(100)-oriented Ag7(SeO3)4 surface [P1], slab: large by r²SCAN → adsorption energy of OCH3 by r2SCAN 0.68 eV